RbYSeO3Cl2 [P-1, triclinic] by r2SCAN + spin-orbit coupling -> valence-band spin splitting 0.00 meV, VB spin-splitting coefficient α 0.00 eV Å, CB spin splitting 0.00 meV, spin-splitting strength α in the conduction band 0.00 eV Å
C4H3ClO4 [P2_1/c, monoclinic] by r2SCAN + spin-orbit coupling -> valence-band spin splitting 0.00 meV, VB spin-splitting coefficient α 0.00 eV Å, CB spin splitting 0.00 meV, spin-splitting strength α in the conduction band 0.00 eV Å
BiCa2K2P [P4mm, tetragonal] by r2SCAN + spin-orbit coupling -> valence-band spin splitting 0.00 meV, CB spin splitting 0.00 meV, spin-splitting strength α in the conduction band 0.23 eV Å
C14H13BrN2OS [P-1, triclinic] by r2SCAN + spin-orbit coupling -> valence-band spin splitting 0.00 meV, VB spin-splitting coefficient α 0.00 eV Å, CB spin splitting 0.00 meV, spin-splitting strength α in the conduction band 0.00 eV Å
Ti5La4Ba2O18 [R3m, rhombohedral] by r2SCAN + spin-orbit coupling -> valence-band spin splitting 0.00 meV, CB spin splitting 0.00 meV
KAsBrF3 [P-1] by r2SCAN + spin-orbit coupling -> valence-band spin splitting 0.00 meV, VB spin-splitting coefficient α 0.00 eV Å, CB spin splitting 0.00 meV, spin-splitting strength α in the conduction band 0.00 eV Å
C10H12Br10S8 [P-1, triclinic] by r2SCAN + spin-orbit coupling -> valence-band spin splitting 0.00 meV, VB spin-splitting coefficient α 0.00 eV Å, CB spin splitting 0.00 meV, spin-splitting strength α in the conduction band 0.00 eV Å
GaNa6As3 [P-1, triclinic] by r2SCAN + spin-orbit coupling -> valence-band spin splitting 0.00 meV, VB spin-splitting coefficient α 0.00 eV Å, CB spin splitting 0.00 meV, spin-splitting strength α in the conduction band 0.00 eV Å
C12H8S4 [P-1, triclinic] by r2SCAN + spin-orbit coupling -> valence-band spin splitting 0.00 meV, VB spin-splitting coefficient α 0.00 eV Å, CB spin splitting 0.00 meV, spin-splitting strength α in the conduction band 0.00 eV Å
MgK2RbBr5 [Immm, orthorhombic] by r2SCAN + spin-orbit coupling -> valence-band spin splitting 0.00 meV, VB spin-splitting coefficient α 0.00 eV Å, CB spin splitting 0.00 meV, spin-splitting strength α in the conduction band 0.00 eV Å
CaMgSi2P4 [I-4] by r2SCAN + spin-orbit coupling -> valence-band spin splitting 0.00 meV, CB spin splitting 0.00 meV
Cs2AsH [Cmcm, orthorhombic] by r2SCAN + spin-orbit coupling -> valence-band spin splitting 0.00 meV, VB spin-splitting coefficient α 0.00 eV Å, CB spin splitting 0.00 meV, spin-splitting strength α in the conduction band 0.00 eV Å
apatite-type V3Ca5O12F by r2SCAN + spin-orbit coupling -> valence-band spin splitting 0.00 meV, VB spin-splitting coefficient α 0.00 eV Å, CB spin splitting 0.00 meV, spin-splitting strength α in the conduction band 0.00 eV Å
Zr6Ag7F31 [R-3, rhombohedral] by r2SCAN + spin-orbit coupling -> valence-band spin splitting 0.00 meV, VB spin-splitting coefficient α 0.00 eV Å, CB spin splitting 0.00 meV, spin-splitting strength α in the conduction band 0.00 eV Å
Sr3H5Cl [Cmcm, orthorhombic] by r2SCAN + spin-orbit coupling -> valence-band spin splitting 0.00 meV, VB spin-splitting coefficient α 0.00 eV Å, CB spin splitting 0.00 meV, spin-splitting strength α in the conduction band 0.00 eV Å
BaAg2SnTeSe3 [P1] by r2SCAN + spin-orbit coupling -> valence-band spin splitting 5 meV, VB spin-splitting coefficient α 0.19 eV Å, CB spin splitting 5 meV, spin-splitting strength α in the conduction band 0.22 eV Å
CaAgBiTe3 [P21/m] by r2SCAN + spin-orbit coupling -> valence-band spin splitting 0.00 meV, VB spin-splitting coefficient α 0.00 eV Å, CB spin splitting 0.00 meV, spin-splitting strength α in the conduction band 0.00 eV Å
BeRb2Te2 [Ibam, orthorhombic] by r2SCAN + spin-orbit coupling -> valence-band spin splitting 0.00 meV, VB spin-splitting coefficient α 0.00 eV Å, CB spin splitting 0.00 meV, spin-splitting strength α in the conduction band 0.00 eV Å
Tl3Y2BiS6 [C2/m] by r2SCAN + spin-orbit coupling -> valence-band spin splitting 0.00 meV, VB spin-splitting coefficient α 0.00 eV Å, CB spin splitting 0.00 meV, spin-splitting strength α in the conduction band 0.00 eV Å
W2TlRb3S8 [P-3m1, trigonal] by r2SCAN + spin-orbit coupling -> valence-band spin splitting 0.00 meV, VB spin-splitting coefficient α 0.00 eV Å, CB spin splitting 0.00 meV, spin-splitting strength α in the conduction band 0.00 eV Å
Al4SrO7 [C2/c, monoclinic] by r2SCAN + spin-orbit coupling -> valence-band spin splitting 0.00 meV, VB spin-splitting coefficient α 0.00 eV Å, CB spin splitting 0.00 meV, spin-splitting strength α in the conduction band 0.00 eV Å
FrNa5P2 [Immm] by r2SCAN + spin-orbit coupling -> valence-band spin splitting 0.00 meV, VB spin-splitting coefficient α 0.00 eV Å, CB spin splitting 0.00 meV, spin-splitting strength α in the conduction band 0.00 eV Å
KFe4HC13O13 [Cc, monoclinic] by r2SCAN + spin-orbit coupling -> valence-band spin splitting 3 meV, CB spin splitting 0.00 meV
Al4CdAs4S [R3m, rhombohedral] by r2SCAN + spin-orbit coupling -> valence-band spin splitting 0.00 meV, CB spin splitting 0.00 meV
PSe3Cl [P2_1, monoclinic] by r2SCAN + spin-orbit coupling -> valence-band spin splitting 15 meV, CB spin splitting 0.00 meV, spin-splitting strength α in the conduction band 0.17 eV Å
AgZnRhF6 [P-31c] by r2SCAN + spin-orbit coupling -> valence-band spin splitting 0.00 meV, VB spin-splitting coefficient α 0.00 eV Å, CB spin splitting 0.00 meV, spin-splitting strength α in the conduction band 0.00 eV Å
WMoTe4 [Cmm2] by r2SCAN + spin-orbit coupling -> valence-band spin splitting 360 meV, CB spin splitting 61 meV
La3As2O7Cl [P42/mnm] by r2SCAN + spin-orbit coupling -> valence-band spin splitting 0.00 meV, VB spin-splitting coefficient α 0.00 eV Å, CB spin splitting 0.00 meV, spin-splitting strength α in the conduction band 0.00 eV Å
Cd2Na2RbF7 [I4/mmm, tetragonal] by r2SCAN + spin-orbit coupling -> valence-band spin splitting 0.00 meV, VB spin-splitting coefficient α 0.00 eV Å, CB spin splitting 0.00 meV, spin-splitting strength α in the conduction band 0.00 eV Å
TlHgRbTe [F-43m, cubic] by r2SCAN + spin-orbit coupling -> valence-band spin splitting 320 meV, CB spin splitting 460 meV
HfTiN2Br2 [Pmm2] by r2SCAN + spin-orbit coupling -> valence-band spin splitting 0.00 meV, VB spin-splitting coefficient α 0.10 eV Å, CB spin splitting 0.00 meV, spin-splitting strength α in the conduction band 0.05 eV Å
Ba2GaO7H7 [C2/c, monoclinic] by r2SCAN + spin-orbit coupling -> valence-band spin splitting 0.00 meV, VB spin-splitting coefficient α 0.00 eV Å, CB spin splitting 0.00 meV, spin-splitting strength α in the conduction band 0.00 eV Å